Simulation summary

Formula & System & Theory & Remark & Result \\
\hline
HfF4 + CO dissociation channel of the isolated HfF4(CO) molecule & - & ωB97M-V//ωB97X-D3(BJ) & not checked against measurements & bond dissociation energy at 0 K 0.30 eV \\
Ce-substituted HfO2 with the tetragonal P42/nmc structure and an Ce cation fraction of 6.25% & εxx = εyy = 0% referred to the polar phase's (111) plane, this phase's own lowest-energy orientation, one SQS realization, Hf30Ce2O64 & r²SCAN+rVV10 & - & effective coordination number of Ce 7.5; mean bond length of Ce 2.290 Å; effective coordination number of Hf 6.6; mean bond length of Hf 2.140 Å; effective coordination number of O 3.3; mean bond length of O 2.148 Å \\
gas-phase ion-pair formation e⁻ + BuPO3H2 → CH2CH2P(O)(OH)2⁻ (rearranged) + C2H5⁺ + e⁻ & parent molecule: butylphosphonic acid & r²SCAN-D4//ωB97X-D3(BJ) & not checked against measurements & thermochemical threshold energy at 0 K 8.36 eV \\
SiMe3(OMe) adsorbed on bare cubic TaN(100), distorted & coverage 0.65 per nm², reacted: split into SiC3H9 (on N) and CH3O (on Ta), 1 Si-O bond opened & rev-vdW-DF2 & the same calculation in r2SCAN+rVV10 missed its lab check; the thin slab distorts; the surface is metastable, as it has a lower form; other products may be lower & reactive adsorption energy from the gas (negative if exothermic) -1.35 eV \\